La$_8$O$_4$Se$_7$S in P1, no. 1; PBEsol+D3(BJ) (remark: doubtful: it includes the strain energy of another functional's geometry); energy of mixing from La2OSe2 and La2OS2 in the P21/c structure: -0.745 meV/atom
La$_8$O$_4$Se$_3$S$_5$ in P1, no. 1; hybrid DFT (HSE06) (remark: doubtful: it includes the strain energy of another functional's geometry); energy of mixing from La2OSe2 and La2OS2 in the P21/c structure: 10.43 meV/atom
La8O4SeS7 in P1; PBEsol+D3(BJ) (remark: doubtful: it includes the strain energy of another functional's geometry); energy of mixing from La2OSe2 and La2OS2 in the P21/c structure: 4.862 meV/atom